First-principles data

Crystal & Symmetry & observed & Functional & Result \\
\hline
triclinic Cs$_{4}$FeO$_{3}$ & P$\bar{1}$ & - & HSE06 & theoretical band gap 2.49 eV \\
trigonal GeIKO$_{6}$ & P312 & - & r2SCAN + spin-orbit coupling & r2SCAN gap with the coupling 3.47 eV \\
chalcopyrite copper gallium telluride & - & bulk modulus 44 GPa (chalcopyrite) & r2SCAN+rVV10 & bulk modulus 58 GPa \\
Ba5Si3F & I4/mcm & - & r²SCAN & electrons per atom (filled shells, Ba 5p) 6.0; band centre from the Fermi level (filled shells, Ba 5p) -13.85 eV; electrons per atom (filled shells, Si 3p) 3.9; band centre from the Fermi level (filled shells, Si 3p) -1.07 eV; electrons per atom (filled shells, F 2p) 5.7; band centre from the Fermi level (filled shells, F 2p) -6.62 eV \\